According to r2SCAN, the neutral Hf vacancy in orthorhombic hafnium germanate (#18) (24 atoms per supercell) has an avg. 1NN radial relaxation around the defect (+ outward, − inward) of 0.099 Å and a max. displacement of host atoms of 0.214 Å.